the reaction MoO2F2* + AlH3* → AlH3F* + MoO2F* on Mo(110) by r²SCAN+rVV10//rev-vdW-DF2 (remark: the same calculation in rev-vdW-DF2 missed its lab check; a much lower path may exist; DFT didn't follow the whole path; a reactant or product has no intact minimum) → ETS − EIS, with the reactants adsorbed separately as the initial state 1.20 eV
phosphorus on the indium site near the Al2O3/InP(001) interface (In-terminated InP), 0.9 Å into the InP from interface 1, the upper cation-terminated (001) face of InP against Al2O3, at a site bonded to 3 O + 2 P by HSE06 hybrid DFT (remark: one site in one model) → net spin polarization N↑ − N↓ in charge state -1 1 μ_B, shortest interatomic distance from the P atom to a bonded neighbour, O, charge state -1 1.666 Å, IAO-based partial atomic charge on P at total charge -1 0.56 e, largest Hirshfeld-projected spin on any one atom, an P atom, charge state -1 0.59 μ_B
amorphous InSnO_x with In/Sn = 1/1 (atomic ratio) by HSE06 hybrid DFT (remark: a learned potential made the glass; not checked against measurements) → In weight in the lowest unoccupied state 23 %, Sn weight in the lowest unoccupied state 23 %, O weight in the lowest unoccupied state 54 %
interstitial H in amorphous In-Ga-Zn oxide (In:Ga:Zn = 1:1:2), mean over O sites bonded to 4 Zn by r2SCAN meta-GGA (remark: a learned potential made the glass; not checked against measurements) → energy referenced to the average over O sites, charge +1 -0.19 eV